Calculated properties

Q: What does vdW-DF3-opt2 give for TiNbSb (I4mm)?
A: The formation energy is -0.32 eV per atom.

Task: estimate the optB88-vdW result for Cu2CdTiS2Se2 (C2) (remark: doubtful: it includes the strain energy of another functional's geometry).
Answer: formation energy -0.71 eV per atom